DFT results

| Formula | Space group | Functional | V/N [Å³ per atom] |
|---|---|---|---|
| triclinic AlPNCl$_{5}$ | P$\bar{1}$, #2 | r2SCAN+rVV10 | 25.8 |
| hexagonal EuAuBi | P6$_{3}$mc, #186 | DFT-r2SCAN | 27.9 |
| orthorhombic CsLi$_{2}$TaS$_{4}$ | Ama2, #40 | DFT-PBE | 30.2 |
| monoclinic Mn$_{3}$Cr$_{2}$O$_{8}$ | C2/m, #12 | DFT-r2SCAN | 10.4 |